First-principles data

compound, theory, result
adsorbed SiH2OH on the Ru/Si-terminated (110) surface of CsCl-type RuSi, rev-vdW-DF2, shortest bond from adsorbate Si to surface Ru 2.40 Å; shortest bond from adsorbate H to surface Ru 1.71 Å; O-H bond length within the adsorbate 0.97 Å; O-Si bond length within the adsorbate 1.66 Å; longest Si-H bond length within the adsorbate 1.78 Å
atomic Si adsorbate/Ru(10-11) system, rev-vdW-DF2, shortest bond from adsorbate Si to surface Ru 2.39 Å